VHfO$_4$F (C2/m) by DFT-HSE06 → calculated band-gap energy 4.30 eV
Mg$_4$Li$_3$NaF$_{12}$ (Im-3) by DFT-r2SCAN → electron band mass 0.61 m₀
RbBr$_6$Cl (P1) by DFT-HSE06 → calculated band-gap energy 3.03 eV
Cr$_3$GaS$_6$ (P3m1) by DFT-r2SCAN → Ga 4s contribution to N(E$_F$) in states per eV per Ga atom 0.004, Ga 4p contribution to N(E$_F$) in states per eV per Ga atom 0.003, Cr 3d contribution to N(E$_F$) in states per eV per Cr atom 0.10, S 3p contribution to N(E$_F$) in states per eV per S atom 0.048
Hg$_2$YRbF$_8$ (C2/m) by DFT-r2SCAN → hole effective mass along [10−1] 2.7 m₀, hole effective mass along [010] 17 m₀, hole effective mass along a direction 21° from [101] 18 m₀
CsAsF$_6$ (cesium hexafluoroarsenate) (R-3) by DFT-r2SCAN → modulus of rigidity (G) 6.4 GPa, Young's modulus of elasticity 16.9 GPa, Poisson's ratio ν 0.31, ρ 3.94 g/cc, B 15.2 GPa, universal anisotropic index 3.8
AcPuO$_6$H$_2$ (P-1) by DFT-HSE06 → calculated minimum direct energy gap 3.44 eV
Pu$_2$Na$_3$Cl$_8$ (C2/m) by r2SCAN+rVV10 → electron band mass 4.50 m₀